Calculated properties

According to r²SCAN+rVV10, KYGeO₄ in Pnma has a formation energy from the elements of -2.69 eV/atom. At the HSE level, Ga₈Ti₈O₂₇S in P1 shows a formation energy from the elements of -2.50 eV/atom. At the r²SCAN level, NiCuBi₂ in P3̄m1 shows a formation energy from the elements of 0.06 eV/atom. According to r²SCAN, Ru₂Ir₂Si₃P in P2₁/c has a formation energy from the elements of -0.70 eV/atom. According to r²SCAN+rVV10, SrSn₂Bi in P4/mmm has a formation energy from the elements of -0.44 eV/atom. At the r²SCAN level, KBa₃Sn₂TaO₁₀ in I4mm shows a formation energy from the elements of -2.67 eV/atom. According to r²SCAN+rVV10, CsY₁₀Ni₈Bi₈Te₄ in Pm has a formation energy from the elements of -0.94 eV/atom. According to rev-vdW-DF2, silver monochloride in Cmcm has a formation energy from the elements of -0.41 eV/atom. Experimentally, AgCl (Fm-3m) has a formation enthalpy of -30.36 kcal/mol, or -0.6583 eV/atom (298.15 K). According to r²SCAN, Zn₂AuAlTe₄ in I4̄2m has a formation energy from the elements of -0.46 eV/atom. At the r²SCAN level, Al2CO in I-42d shows a formation energy from the elements of -1.41 eV/atom. At the r²SCAN level, Cr₇C₅ in Cmcm shows a formation energy from the elements of 0.05 eV/atom. At the r²SCAN level, La2NiCu2 in Cmcm shows a formation energy from the elements of -0.21 eV/atom. At the LDA level, Mo₂Os₃Si in P6₃/mmc shows a formation energy from the elements of 0.07 eV/atom. According to HSE, CuAuAl₂O₄ in R3̄m has a formation energy from the elements of -2.06 eV/atom. At the r²SCANh level, La₈Ga₁₅SbO₃₆ in Cm shows a formation energy from the elements of -2.56 eV/atom. At the r²SCAN+rVV10 level, Ta₂MoBAs in Cmcm shows a formation energy from the elements of -0.43 eV/atom.